Simulation summary

CuNiTe (F-43m), (001) in-plane biaxial strain of -3% by LDA -> DOS within ~0.2 eV of EF 0.496 states/eV per atom, ⟨vF⟩ 5.844 10⁵ m/s, strain-induced change in total energy 8.453 meV per atom, average in-plane stress (tensile positive) -2.493 GPa
Ga2ZnSeSTe2 (P1), (100) in-plane biaxial strain of -3% by r²SCAN (remark: without LO-TO splitting) -> highest Γ-point phonon frequency 334 1/cm
PtRh3 (Cmmm) by r2SCAN+D3(BJ)-ATM+SOC -> formation enthalpy 0.0 eV per atom
ordered Sr0.5Ca0.5Cu (Amm2) by BEEF-vdW -> volume per atom 27 Å3/atom
CsLaS2 (P63/mmc) by HSE06 -> theoretical smallest direct gap 3.608 eV
AgCu2Sr3As3 (R32) by HSE06 -> aggregate compressional wave velocity VP 4.341 km s⁻¹, transverse wave speed cT in a polycrystalline solid 2.554 km s⁻¹, Debye temperature (elastic) 293.5 K
ZrNb5 (Cmmm) by r²SCAN -> lattice constant a 4.707 Å, b lattice parameter 10.10 Å, lattice parameter c 4.730 Å, crystal density 8.205 g/cm3, ⟨dNN⟩ 2.853 Å
AuCs2Cl (Fm-3m) by HSE06 -> lattice constant a 8.591 Å, crystal density 5.219 g/cm3, ⟨dNN⟩ 3.720 Å